First-principles data

rev-vdW-DF2 gives CH3O adsorbed on Si-terminated ZrSi2(021) (axes c < a < b) a shortest bond from adsorbate O to surface Si of 1.75 Å, a shortest bond from adsorbate O to surface Zr of 2.25 Å, a C-H bond length within the adsorbate of 1.10 Å and a C-O bond length within the adsorbate of 1.44 Å. DFT-r2SCAN gives a Ga atom (bonded to 4 O; 3.67 Å from the defect) (the higher in shift of 2 such) at an O vacancy holding one H (charge -1; as H on metal; the missing O was bonded to 2 Ga and 2 Zn; nearest metals Ga at 1.8 Å, Zn at 2.6 Å, Zn at 2.8 Å, Zn at 3.3 Å and Zn at 3.4 Å) in non-crystalline Ga-Zn oxide of metal composition Ga:Zn = 1:2 (remark: not checked against measurements; a learned potential made the glass; metals trap two of the electrons, and in HSE06 such forms are almost never as stable as charge +1; includes a lasting rearrangement of the glass; without the cell's charged background, about 0.2 eV higher per unit of positive charge; with the core hole its sign may differ) an initial-state Ga 1s binding-energy shift (relative to its element's mean in the defect-free film) of 0.51 eV and an initial-state Ga 1s binding-energy shift (relative to the same atom without the defect) of 0.18 eV. HSE06 on r²SCAN geometries predicts that an O atom (bonded to 3 In and 1 Ga; to 2 In and 1 Ga without the defect; 3.07 Å from the defect) at interstitial H (charge +1; as a hydroxyl; nearest metals In at 2.6 Å, In at 2.6 Å, In at 2.7 Å, In at 3.1 Å and In at 3.3 Å) in a-In–Ga–Zn–O with cation ratio In:Ga:Zn = 3:1:2 (remark: such values missed their lab check; a learned potential made the glass) has a quadrupole coupling C_Q of ¹⁷O of 4.88 MHz. LAK with a full core hole on r²SCAN geometries gives an O atom (neighbours Zn at 2.00 Å (which has 4 O), Zn at 2.05 Å (4 O), In at 2.06 Å (5 O), Zn at 2.11 Å (4 O)) in amorphous In-Ga-Zn oxide (In:Ga:Zn = 2:1:1) (defect-free, quenched sample 3, 1 eV broadening, energy scale calibrated to ZnO's measured peak) (remark: such values missed their lab check; a learned potential made the glass) an onset of the O K-edge absorption (where the cross-section reaches 0.25 Mb) of 531.18 eV, a centroid of the O K-edge absorption (over 528 to 548 eV) of 538.15 eV and a peak energy of the O K-edge absorption (the only peak) of 535.1 eV. PBEsol (partly with r²SCAN force constants) + T-matrix and Boltzmann transport gives Sb substituting for Zn (SbZn) in ZnInGaO4 (R3m, No. 160) (ordered cell, q = +3, no phonon-electron scattering, n_def = 1e20 cm⁻³, isotropic average) (remark: the same calculation in r2SCAN missed its lab check on dopants that give free carriers; the real, disordered material conducts heat much less well) a lattice thermal conductivity at 300 K (with only the defect's mass change) of 20.9 W/(m K). HSE06 on r²SCAN+rVV10 geometries gives rock-salt Al0.83Sc0.17N doped with 12.5 at.% Y (cation basis) (zero stress, one Al34Sc8Y6N48 special quasirandom structure (SQS)) (remark: not checked against measurements) a highest filled level relative to the wurtzite phase's (aligned at the anions) of 1.08 eV and a lowest empty level relative to the wurtzite phase's (aligned at the anions) of -0.93 eV. ωB97M-V/C-PCM//B3LYP-D4 predicts that the aqueous cleavage of the Si-Si bond of SiH2(OH)-SiH2PH2 (a cluster model of phosphorus-doped silicon) by F⁻ (3 further explicit waters, etchant at 1 mol/L, associative path) (remark: this method missed its lab check) has a Gibbs energy of the product complex relative to the separated reactants (25 °C) of -68.3 kJ/mol. rev-vdW-DF2 predicts that Al(CH3)F adsorbed on Al-terminated RuAl(100) has a net Bader charge on the adsorbate of 0.28 e, a work function change on adsorption (one adsorbate per 1.07 nm²) of 0.14 eV and a highest harmonic wavenumber of the adsorbate of 3007 cm-1. PBEsol on HSE06 geometries predicts that a vacancy of C next to a vacancy of Si in 4H-SiC (P63mc) (4H polytype, charge +1, spin 3/2, on the hexagonal site of C and the hexagonal site of Si, about C3v symmetry, nucleus: Si with 4 C at 1.88 to 1.89 Å, 3.58 Å from the atom with the most spin, mean of 3 alike) (remark: a state with opposed spins is lower; not HSE06's ground state; not a gapped ground state in this method; the isotropic part lacks core polarization) has an isotropic ²⁹Si hyperfine coupling a of 0.58 MHz and an axial ²⁹Si hyperfine coupling b (A∥ = a + 2b) of -0.10 MHz. DFT-PBEsol predicts that Hf0.5Zr0.5O2 (polar orthorhombic, No. 29) doped with Lu and Ta on 6.25% and 6.25% of the cation sites respectively (0 GPa, one Hf14Zr14Lu2Ta2O64 quasirandom supercell, spatially uniform +P to −P switching, tetragonal pathway) (remark: not checked against measurements) has a switching barrier of 55.8 meV per formula unit, an energy of the reversed state relative to the start, with the dopants left in place of -3.0 meV per formula unit and a spontaneous polarization (half the charge switched along c) of 54.2 μC/cm². HSE06 (partly with r²SCAN force constants) + T-matrix and Boltzmann transport gives a vacant As lattice site in GaAs (charge state +3, free-carrier scattering neglected, defect concentration 1 × 10²⁰ cm⁻³) (remark: the same calculation in r2SCAN missed its lab check on dopants that give free carriers; the defect's scattering is probably a little low; a lower structure may have been missed; this charge state may not be the stable one) a reduction of the lattice thermal conductivity at 300 K of 64 % and an added thermal resistivity at 300 K of 38 m K/kW. r²SCAN+rVV10 predicts that wurtzite GaN with Sc on 8.33% of the cation sites ((0001) film at -1% biaxial strain, one quasi-random Ga44Sc4N48 cell, uniform polarization reversal through the layered hexagonal structure) (remark: not checked against measurements) has a switching barrier of 570.0 meV per formula unit and an energy of the reversed state relative to the start, with the dopants left in place of 0.0 meV per formula unit. DFT-r2SCAN gives a Cu interstitial defect (Cu(i)) in zinc-blende SiGe (chemically ordered alloy, most stable configuration at every charge state) (remark: not checked against measurements) a relaxation volume (charge 0) of 6.9 Å³, a slope of the formation energy with tensile biaxial strain in the (001) plane (charge 0) of -47 meV/% and a slope of the formation energy with tensile strain under uniaxial stress along [110] (charge 0) of -23 meV/%. ωB97M-V//ωB97X-D3(BJ) gives the gas-phase dissociative electron attachment e⁻ + GeMe3(CH2tBu) → GeMe3 + CH2tBu⁻ (remark: not checked against measurements) a thermochemical threshold energy at 0 K of 3.20 eV. LC-ωPBE-D3(BJ)/SMD//B3LYP-D4 gives H3O⁺-assisted Si–O bond cleavage by HF in the low-k organosilicate cluster model Si(CH3)(OH)2-OSi(OH)3 in aqueous solution (associative mechanism, 3 additional explicit waters, preformed etchant complex at 1 mol/L) (remark: this method missed its lab check; in ωB97M-V/SMD it lies below a neighboring minimum, so is no barrier from that side) a Gibbs energy of the third transition state relative to the separated reactants (H transfer, 25 °C) of 43.0 kJ/mol. r²SCAN+rVV10 gives the reaction Hacac → C5H7O2* + H* (by C-H scission, with further changes of bonds; Hacac = acetylacetone (enol)) on bare C54-TiSi2(001) (1.57 nm² cell) (remark: the slab has a lower form) a C-H distance at the transition state (a bond that the reaction breaks) of 1.53 Å and a lower bound on the transition state's imaginary frequency of 831 cm-1. r²SCAN+rVV10 predicts that wurtzite-type GaN with ytterbium substituted on 8.33% of the cation sites (fully relaxed, one Ga44Yb4N48 SQS, uniform switching through the layered hexagonal (P6_3/mmc) structure) (remark: this method missed its lab check; real films switch at far lower fields) has an intrinsic coercive field from the path's steepest slope (forward) of 36.0 MV/cm and an intrinsic coercive field from the path's steepest slope (backward) of 36.0 MV/cm. PW6B95-D3(BJ)//ωB97X-D3(BJ) gives the vapor-phase conversion of GeCl4 and SiH2Cl2 into GeHCl3 and SiHCl3 by exchange of ligands (remark: not checked against measurements) an activation enthalpy at 298 K (from separated reactants, singlet path) of 154.9 kJ/mol. DFT-r2SCAN predicts that an In atom (bonded to 5 O at 2.12 to 2.26 Å) in a-In–Ga–Zn–O with cation ratio In:Ga:Zn = 3:1:1 (non-defective cell, melt-quench realization 3) (remark: such values missed their lab check, which had only other elements; a learned potential made the glass) has a quadrupole coupling C_Q of ¹¹⁵In of 163 MHz and a field-gradient asymmetry η of 0.74. transition-state theory on optB88-vdW//r²SCAN+rVV10 gives the reaction O-[C5H13O2Si]* + MoCl5 → O-MoCl4* + [C5H13O2Si]Cl at a full inhibitor layer of trimethoxy(propyl)silane (bound by Si(nPr)(OMe)3 + H* → SiC5H13O2* + CH4O; 1.8 per nm²) on TiN(111) + 1 ML O (next-layer N sites) + 1/3 ML H (on O) (A = 1.62 nm², P = 10 Pa) (remark: not checked against measurements; each molecule is taken to wait as the bound ion; the adsorbed precursor is ionized, so this holds only at about one per cell; with estimated vibrations) a log10 of the net rate per site in s⁻¹, ignoring competing reactions (250 °C) of -8.2, a log10 of the net rate per site in s⁻¹, ignoring competing reactions (400 °C) of -3.7 and a log10 of the net rate per site in s⁻¹, ignoring competing reactions (550 °C) of -2.8. DFT-r2SCAN predicts that beryllium- and tin-codoped wurtzite GaN, with 12.5% and 12.5% of cation sites occupied, respectively (zero stress, one Ga36Be6Sn6N48 special quasirandom structure (SQS)) (remark: not checked against measurements) has an electromechanical coupling kt² of 1.7 %. ωB97M-V//ωB97X-D3(BJ) predicts that the gas-phase silylation NbF5 + Si2H6 → Nb(SiH3)F4 + SiH3F (remark: not checked against measurements) has a reaction enthalpy at 298 K of 27.0 kJ/mol, a Gibbs energy of reaction at 100 °C and 1 bar of 19.4 kJ/mol, a Gibbs energy of reaction at 200 °C and 1 bar of 17.8 kJ/mol, a Gibbs energy of reaction at 300 °C and 1 bar of 16.3 kJ/mol and a Gibbs energy of reaction at 400 °C and 1 bar of 14.9 kJ/mol. ωB97M-V/SMD//B3LYP-D4 predicts that Ge-H cleavage by HF2⁻(aq) in Ge(OH)3-H (extra explicit waters: 3, etchant: 1 M, mechanism: associative) (remark: this method missed its lab check; ωB97M-V's barriers for Ge and SiGe are far above those from measured etch rates) has a Gibbs energy barrier at 25 °C (largest rise from the reactants or any minimum reached first) of 112.4 kJ/mol, a log10 of the Eyring rate per bond in s⁻¹ (25 °C, 1 mol/L of etchant) of -6.9 and a log10 of the second-order Eyring rate constant per bond in L mol⁻¹ s⁻¹ (25 °C, dilute limit) of -6.9. rev-vdW-DF2 on r²SCAN+rVV10 geometries gives the reaction B-C + H2 → B-H + H-C of one molecule with one B-C bond in amorphous SiBCN network in which 8% of the atoms are hydrogen (simulation cell Si28B24N54C8H10) (minimum from a search over such bonds) (remark: barely checked against measurements; the glass is a bond-switching model; this glass's gap and easiest reactions may be those of defects; probably about 0.2 eV too low, to judge by coupled cluster on molecules) a transition-state energy (relative to the free gas and the empty glass) of 0.54 eV. PBEsol ΔSCF on r²SCAN+rVV10 geometries predicts that a surface Si atom (bonded to O and 2 C, and to O of the adsorbate; 1.3 Å below the adsorbate-free surface's top heavy atom) beside reacted acetic acid (turned into C3H7O2 (with CH3 from the slab, on Si)) on amorphous SiO2 with 2.1 OSiMe3 and 2.1 OH per nm² (coverage 0.69 per nm²) (remark: its lab check passed, but had no case like this; one small patch, and a learned potential made the glass; the surface is metastable, as it has a lower form; other products may be lower) has a core-level Si 2p3/2 binding energy (from the vacuum level of the adsorbate-free surface, calibrated to one measured line) of 106.07 eV and a core-level Si 2p3/2 binding-energy shift (relative to the substrate's own line) of -2.05 eV. DFT-PBEsol predicts that Mg at the Cu(111)/α-Al2O3(0001) coincidence interface with Al-terminated α-Al2O3 (solute coverage 1 atom per 0.72 nm², 13:4 coincidence cell, 13.9° rotation, Al2O3 strained -4.2% and -4.2%) (remark: the same calculation in r2SCAN missed its lab check; an idealized interface, with no sites tried inside the Al2O3; the cell's two interfaces act on each other across the thin layer; the fracture surfaces are metastable) has a Rice-Wang change in the work of separation per solute atom (negative if embrittling) (solute on the Cu fracture surface) of 1.18 eV. DD-PBE0 on HSE06 geometries predicts that Co substituting for Ga (CoGa) in GaN (charge 0, spin 2, about Cs symmetry, nucleus: Ga with 4 N at 1.94 to 1.96 Å, 3.16 Å from the atom with the most spin) (remark: the isotropic part lacks core polarization) has an isotropic ⁶⁹Ga hyperfine coupling a of 6.40 MHz and an axial ⁶⁹Ga hyperfine coupling b (A∥ = a + 2b) of 1.51 MHz. RPBE ΔSCF on r²SCAN+rVV10 geometries gives an O atom (bonded to C, and to 2 Ru of the surface) of intact adsorbed HCHO on clean Ru(0001) surface (at a coverage of 0.99/nm²) a core-level O 1s binding energy (from the Fermi level, calibrated to one measured line) of 530.66 eV. r²SCAN+rVV10 predicts that one Ni atom on a free-standing trigonal-prismatic (1H) WS2 monolayer missing two adjacent S atoms from its upper face (landing site for approach from below) has a Bader charge of Ni of 0.40 e, a Hirshfeld moment of Ni of 0.00 μB, a net spin moment of 0 μB, a shortest Ni-S distance of 2.10 Å and a shortest Ni-W distance of 2.52 Å. r²SCAN on r²SCAN+rVV10 geometries gives one H2 molecule in amorphous HfSiO4 network (most favorable site in one cell, center to nearest glass atom 2.69 Å before insertion, shortest contact after insertion 2.36 Å for H–O) (remark: not checked against measurements; a learned potential made the glass) a solution energy (from the free gas, negative if bound) of 0.02 eV. rev-vdW-DF2 gives SiH(NMe2)3 adsorbed on bare Pt(111) (coverage 0.94 per nm², intact) (remark: the same calculation in r2SCAN+rVV10 missed its lab check; at best metastable, as a reacted form is lower in r2SCAN+rVV10) an adsorption energy (negative if bound) of -1.71 eV. r²SCAN+rVV10 predicts that the reaction [S]* + HfCp2Me2 → Me* + [S]Hf(C5H5)2Me* (HfCp2Me2 = bis(cyclopentadienyl)dimethylhafnium) at a full inhibitor layer of butanethiol (bound by BuSH → C4H9* + S* + ½ H2; 2.7 per nm²) on clean W(110) surface (surface cell area 1.48 nm²) (remark: not checked against measurements; from a constrained structure, not a true saddle) has a transition-state energy (relative to the separated reactants) of 1.02 eV and an activation barrier (from the adsorbed state) of 1.80 eV.